Simulation summary

| Crystal | Theory | Remark | Result |
|---|---|---|---|
| gas-phase formation of AlH(CH3)Cl and SiH2ClCH3 from AlH(CH3)2 and SiH2Cl2 via ligand exchange | PW6B95-D3(BJ)//ωB97X-D3(BJ) | not checked against measurements | enthalpy barrier at 298 K with respect to the free reactants on the singlet potential energy surface 52.7 kJ mol⁻¹ |
| gas-phase reaction SiCl3CH3 → SiCl2CH2 + HCl | rev-vdW-DF2//PBE0-D3(BJ) | the same calculation in ωB97M-V missed its lab check on main-group barriers; the saddle lies below the separated products | one-step enthalpy of activation, 298 K 305.6 kJ mol⁻¹ |
| formation of MoHClI4 from MoI4 and HCl by gas-phase oxidative addition | CCSD(T)//ωB97X-D3(BJ) | the same calculation in ωB97M-V missed its lab check on activation energies; its basis overbinds saddles with such heavy atoms, so the barrier is probably too low | enthalpy barrier at 298 K with respect to the free reactants on the singlet potential energy surface 112.2 kJ mol⁻¹ |
| gas-phase reaction Sc(OEt)3 → ScH(OEt)2 + MeCHO | PBE0-D3(BJ) | not checked against measurements; the saddle lies below the separated products | Δ‡H at 298 K (one step) 153.3 kJ mol⁻¹; S_TS − S_reactants at 298 K and 1 bar, single step -24 J/(mol K) |